DFT results

amorphous In-Ga-Zn oxide (In:Ga:Zn = 1:1:2), In atom (bonded to 6 O at 2.08 to 2.27 Å), defect-free, quenched sample 1 | HSE06 on r²SCAN geometries (remark: such values missed their lab check, which had only other elements; a learned potential made the glass) | ¹¹⁵In quadrupole coupling C_Q (eQV_zz/h): -190 MHz
amorphous HfO2 with 6.7×10¹⁴ OH/cm², inhibitor layer of methanesulfonic acid (bound by MeSO3H + OH* → CH3SO3* + H2O), 1.19 nm² supercell, coverage of 0.8 molecules/nm² | r²SCAN+rVV10 (remark: one patch of a glass that a learned potential made) | fraction of the surface shadowed by the molecules' van der Waals spheres: 0.19 | diameter of the widest gap between adsorbed molecules: 10.0 angstrom | average elevation of the molecules' outermost atoms above the surface: 3.1 angstrom
gaseous SeOF⁻, singlet, anion of: fluorooxoselenium | ωB97M-V//ωB97X-D3(BJ) | singlet-to-triplet electronic energy change: 0.38 eV
amorphous Ga2O3, O atom (bonded to 4 Ga; 3.16 Å from the defect) at an O vacancy holding one H (charge -1; as H on metal; the missing O was bonded to 3 Ga; nearest metals Ga at 1.7 Å, Ga at 1.9 Å, Ga at 2.3 Å, Ga at 3.4 Å and Ga at 3.6 Å) | HSE06 on r²SCAN geometries (remark: such values missed their lab check; a learned potential made the glass; metals trap two of the electrons, and in HSE06 such forms are almost never as stable as charge +1) | oxygen-17 quadrupolar coupling C_Q: -2.64 MHz
dried amorphous SiO2, with strained, exposed Si and 1.4 free OH per nm², Si atom (bonded to 3 H and N) of intact adsorbed SiH3(NiPr2), coverage 0.69 per nm² | r²SCAN on r²SCAN+rVV10 geometries (remark: one small patch, and a learned potential made the glass; the surface is metastable, as it has a lower form; at best metastable, as a reacted form is lower) | Bader atomic charge q(Si) in the electronic ground state: 2.72 e | net Bader charge of the core-ionized silicon atom, core-hole charge included: 1.95 e | Bader electrons gained by the adsorbate upon core-hole creation (overestimates the charge transfer): 0.13
isolated Na atom on defective free-standing ML 1T-PtS2 (one V_S, upper S sublayer), landing site for approach from below | r²SCAN+rVV10 | Bader partial charge of sodium: 0.90 e | site-projected moment of Na (Hirshfeld scheme): 0.00 μB | total spin magnetic moment: 1 μB | shortest Na–S interatomic distance: 2.77 angstrom | shortest Na–Pt interatomic distance: 3.09 angstrom
rhodium (No. 225), open step along [11-2] on the (111) surface, 11-fold coordinated Rh atom (neighbors within 3.20 Å) on the stepped (465) surface with 13.3 Å wide terraces and unreconstructed single-layer steps | DFT-PBEsol | atomic shift from the bulk-truncated position perpendicular to the vicinal plane (positive toward the vacuum): 0.03 angstrom | average bond length change relative to bulk: -0.2 % | occupied d-band center relative to the Fermi level: -2.93 eV
wurtzite cadmium sulfide, arsenic atom occupying a cadmium lattice site (As_Cd) | r²SCAN+rVV10 with HSE06 band edges | (0/1+) level relative to the valence band maximum: 1.87 eV | (0/1+) level's depth below the conduction band minimum: 0.36 eV
Si2N2O (Cmc21), P on Si's site, charge -2, spin 1/2, about C1 symmetry, nucleus: Si with 1 O at 1.62 Å and 3 N at 1.71 to 1.72 Å, 2.73 Å from the atom with the most spin | DD-PBE0 on HSE06 geometries (remark: this charge is never the stable one) | net spin within the atom's Voronoi cell: 0.009 electrons
amorphous In-Ga-Zn oxide (In:Ga:Zn = 1:2:1), In atom (neighbours O at 2.14, 2.14, 2.17, 2.18 and 2.23 Å; nearest metal Zn at 2.88 Å; 4.31 Å from the defect) at an O vacancy holding one H (charge 0; as H on metal; the missing O was bonded to 2 In, 1 Ga and 1 Zn; nearest metals In at 1.7 Å, Zn at 1.9 Å, Ga at 2.5 Å, In at 2.7 Å and Zn at 3.9 Å) | HSE06 on r²SCAN geometries (remark: a learned potential made the glass; this form is never the stable one in HSE06) | s-channel spin population in the atom's projector augmented-wave sphere: 0.003 electrons | p component of the local spin magnetization in the PAW sphere: -0.001 electrons | d component of the site-projected spin magnetisation (PAW sphere): 0.001 electrons
an isolated pair of neutral Na and Cd atoms, lowest electronic state found | scalar-relativistic r²SCAN | highest occupied one-electron energy level at an internuclear separation of 0.2 Å: -6.15 eV | highest occupied one-electron energy level at an internuclear separation of 0.25 Å: -6.12 eV | highest occupied one-electron energy level at an internuclear separation of 0.3 Å: -6.01 eV | highest occupied one-electron energy level at an internuclear separation of 0.35 Å: -5.62 eV | highest occupied one-electron energy level at an internuclear separation of 0.4 Å: -5.82 eV | highest occupied one-electron energy level at an internuclear separation of 0.45 Å: -5.88 eV
bare Al(111) surface, reaction MoF6 → MoF5* + F* (dissociative adsorption), 1.10 nm² simulation cell | transition-state theory on r²SCAN+rVV10 (remark: this method missed its lab check on barriers; a barrierless path may exist) | log₁₀ of the first-order rate constant for reaction from the adsorbed state, in s⁻¹, at 100 °C: 10.3 | log₁₀ of the first-order rate constant for reaction from the adsorbed state, in s⁻¹, at 200 °C: 10.9 | log₁₀ of the first-order rate constant for reaction from the adsorbed state, in s⁻¹, at 300 °C: 11.2 | log₁₀ of the first-order rate constant for reaction from the adsorbed state, in s⁻¹, at 400 °C: 11.5
amorphous gallium-zinc oxide (5:1 Ga:Zn), O atom (bonded to 3 Ga; to 2 Ga and 1 Zn without the defect; 3.87 Å from the defect) at an O vacancy holding one H (charge +1; as H on metal; the missing O was bonded to 2 Ga and 1 Zn; nearest metals Ga at 1.9 Å, Ga at 2.0 Å, Ga at 3.2 Å, Ga at 3.3 Å and Zn at 3.5 Å) | DFT (r2SCAN) (remark: not checked against measurements; a learned potential made the glass; without the cell's charged background, about 0.2 eV higher per unit of positive charge; with the core hole its sign may differ) | initial-state ΔBE(O 1s) vs. the O mean in the defect-free film: -0.36 eV | initial-state chemical shift of the O 1s XPS binding energy from the same atom's defect-free value: -0.38 eV
LuSn2 (Cmcm), r2SCAN structure, axes c < a < b | LAK | ρ₀λ product along a (constant mean free path approximation): 16.2 ×10⁻¹⁶ Ω m² | (ρ₀λ)_b, constant mean free path: 19.1 ×10⁻¹⁶ Ω m² | resistivity–mean free path product for transport along c, constant-λ approximation: 11.8 ×10⁻¹⁶ Ω m² | ρ0λ from the directionally averaged conductivity in the constant-mean-free-path approximation: 15.1 ×10⁻¹⁶ Ω m²
reaction Ru(PhEt)* + O* → Ru(cyclo[C(CHCH3)CHCHCHCHCH])* + OH* on Ru(0001), PhEt: ethylbenzene | rev-vdW-DF2 (remark: the barrier may be too low, as DFT didn't follow the whole path) | C-H bond length in the transition state (breaking bond): 1.57 angstrom | H-O separation at the saddle point for the nascent bond: 1.09 angstrom | modulus of the imaginary harmonic frequency of the transition structure on a rigid slab: 437 cm^-1 | net Bader charge of the adsorbate at the transition state: -0.44 e | zero-point energy correction to the forward activation energy: -0.14 eV
Co adatom on free-standing 1H-WS2 monolayer with a WS_3 vacancy cut from the upper face, one W removed with three of its S neighbours | rev-vdW-DF2 on r²SCAN+rVV10 geometries (remark: not checked against measurements; leaving the opening costs more; this method shows no barrier at that structure) | penetration barrier from above, relative to the landing site: -0.02 eV | Eb(bottom→top) through the sheet, referenced to the landing site: -0.02 eV
gaseous SiMe(OMe)2, name: dimethoxo(methyl)silicon | ωB97M-V without VV10//ωB97X-D3(BJ) | dipole moment μ: 1.44 D
rutile-type TiO2 with 2 substitutional Ga on the Ti sublattice and 1 vacancy on the O sublattice per 8-formula-unit cell, (110) epilayer, +2% biaxial strain, most stable atomic arrangement identified, sp. gr. P1 | HSE06 on r²SCAN+rVV10 geometries (remark: not checked against measurements; for one orientation of the dopants) | theoretical band gap Eg: 3.74 eV
α-Al2O3 (0001) surface without adsorbates, etch step (*Br)2(*O)3AlBr → the surface without it + AlBr3(g) (AlBr3 leaving; once the site has reacted with 3 HBr), lateral cell size: 1.37 nm² | r²SCAN+rVV10 | position of the slab's highest filled level prior to reaction, with the vacuum level set to zero: -6.96 eV | E_LUMO (slab, before reaction, vs. vacuum): -2.46 eV
wurtzite AlN with Be on 6.25% of the cation sites and compensating vacancies on 2.08% of the N sites, stress-free, one quasi-random Al45Be3N47 cell | hybrid DFT (HSE06) (remark: the same calculation in r2SCAN+rVV10 missed its lab check) | squared thickness-mode coupling factor k_t²: 7.5 %
cobalt at the coincidence-lattice interface between Ru(0001) and the Ta-terminated (0001) face of WC-type TaN, 1.01 nm² of interface per solute atom, surface cell ratio 16:13, relative rotation 13.9°, residual TaN strain 2.2% / 2.2% | DFT (r2SCAN) (remark: this method missed its lab check; an idealized interface, with no sites tried inside the TaN; the host has moments that may be an artifact; the conductor would break within itself first) | change in Griffith work of interfacial separation per solute atom (Rice-Wang, negative if embrittling), solute on the TaN fracture surface: -0.12 eV | change in work of separation per unit area, solute on the TaN fracture surface: -0.02 J/m²
reaction Ir(MeCp)(cod)* + H* → Ir(cod)* + MeCpH* on Ir(211), MeCpH: 1-methylcyclopentadiene, cod: 1,5-cyclooctadiene | harmonic transition-state theory on r²SCAN+rVV10//rev-vdW-DF2 (remark: the same calculation in rev-vdW-DF2 missed its lab check on barriers; a much lower path may exist) | log10 of the forward reaction rate per site in s⁻¹ at unit coverages and 200 °C: -3.1 | log10 of the forward reaction rate per site in s⁻¹ at unit coverages and 300 °C: -0.2 | log10 of the forward reaction rate per site in s⁻¹ at unit coverages and 400 °C: 1.9 | log10 of the backward rate constant in site⁻¹ s⁻¹ at 300 °C and unit coverages: -11.2
gaseous (1,3-cyclohexadiene)(methylcyclopentadienyl)iridium (Ir(MeCp)(chd)), C atom (bonded to H, 2 C and Ir; C-C 1.42 to 1.43 Å, C-Ir 2.27 Å; one of 2 alike), isolated molecule | r²SCAN on r²SCAN+rVV10 geometries | Bader atomic charge q(C) in the electronic ground state: -0.15 e | net Bader charge of the core-ionized carbon atom, core-hole charge included: -1.24 e
pristine W(110), reaction MoOF4 → MoF4* + O* at a full inhibitor layer of butanethiol (bound by BuSH → C4H9* + S* + ½ H2; 2.7 per nm²), less one molecule per cell,, 1.48 nm² periodic slab model | r²SCAN+rVV10 (remark: not checked against measurements) | transition-state energy relative to the separated reactants: -4.00 eV | surface reaction barrier starting from the adsorbed state: 0.06 eV | increase in TS energy caused by the inhibitor, relative to the uninhibited surface, each at its best site: 0.27 eV | reaction energy from the separated reactants to the adsorbed products: -4.25 eV
vacuum-separated ZrO2 (100) slab containing 6 cation planes and constructed from the non-centrosymmetric orthorhombic structure (space group Pca2_1), polar axis along c, 3 H2O adsorbed on each surface per 26 Å² cell | r²SCAN+rVV10 (remark: not checked against measurements) | in-plane surface stress τ in the direction of the 5.06 Å cell vector (positive in tension): 0.01 N/m | in-plane surface stress normal to the 5.06 Å lattice vector (positive = tensile): -1.68 N/m | abs. shear surface stress (along the 5.06 Å cell axis): 0.42 N/m
amorphous mixed oxide of indium, gallium and zinc in the atomic proportions 3:1:2, Zn atom (bonded to 5 O; 3.94 Å from the defect) at an O vacancy (charge 0; the missing O was bonded to 2 In and 1 Ga; nearest metals In at 1.5 Å, In at 1.6 Å, Ga at 2.9 Å, Ga at 3.1 Å and In at 3.4 Å) | HSE06 on r²SCAN geometries (remark: such values missed their lab check; a learned potential made the glass; it may ionize in a larger cell; includes a lasting rearrangement of the glass) | ⁶⁷Zn C_Q: 27.2 MHz
amorphous mixed oxide of indium, gallium and zinc in the atomic proportions 2:1:1, O atom (bonded to 2 In and 1 Zn at 1.95 to 2.13 Å), sample 7, generated by quenching, no defect introduced | HSE06 on r²SCAN geometries (remark: such values missed their lab check; a learned potential made the glass) | oxygen-17 quadrupolar coupling C_Q: -2.80 MHz
elementary step Al(CH3)3Cl* + Ta(CH3)3Cl* → Ta(CH3)4Cl* + Al(CH3)2Cl* on Al-terminated Al3Ta(110) | harmonic transition-state theory on r²SCAN+rVV10//rev-vdW-DF2 (remark: the same calculation in rev-vdW-DF2 missed its lab check on barriers; only an estimate, as no saddle converged) | log10 of the forward reaction rate per site in s⁻¹ at unit coverages and 200 °C: -4.3 | log10 of the forward reaction rate per site in s⁻¹ at unit coverages and 300 °C: -1.6 | log10 of the forward reaction rate per site in s⁻¹ at unit coverages and 400 °C: 0.3 | log10 of the backward rate constant in site⁻¹ s⁻¹ at 300 °C and unit coverages: 2.2
gaseous ZrEt4, name: tetraethylzirconium | ωB97M-V//ωB97X-D3(BJ) (remark: not checked against measurements) | VIE: 8.63 eV | adiabatic ionization energy (rearranged cation): 7.19 eV | adiabatic electron affinity: 0.10 eV | VDE (anion): 0.62 eV
the aqueous conversion of [Ca(SO4)(H2O)5] (distorted pentagonal bipyramidal, singlet, ligand bound by 2 sulfuryl O) to [Ca(SO4)(H2O)6] (capped trigonal prismatic, singlet, ligand bound by 1 sulfuryl O), balanced by liquid water; ligand, in any protonation state: sulfate | PBE0-D3(BJ)/SMD//B3LYP-D4 with no outer waters (remark: not checked against measurements) | standard-state Gibbs free energy change (25 °C): 6.2 kJ/mol
Hf0.5Zr0.5O2 with the monoclinic P21/c structure, Pb acceptors on 6.25% of the cation sublattice, O-site vacancies (3.12%) providing charge compensation, 0 GPa, Hf15Zr15Pb2O62 quasirandom supercell, single configuration | DFT (r2SCAN) (remark: not checked against measurements) | theoretical band gap Eg (counting any defect levels): 3.32 eV
otherwise clean Ge(001)-2×1 with its in-plane lattice constant strained by −1.5%, reaction Cl* + H* → HCl(g) (recombinative desorption) at neighbouring atoms of two dimers in one row (Ge-Cl and Ge-H), 2.48 nm² simulation cell | HSE06-D3(BJ)//r²SCAN+rVV10 (remark: r2SCAN+rVV10 missed its lab check on barriers) | reaction barrier: 1.33 eV | reverse reaction barrier relative to the adsorbed product state: 0.04 eV | Ea,overall incl. desorption (largest energy increase from any state to a later one): 1.69 eV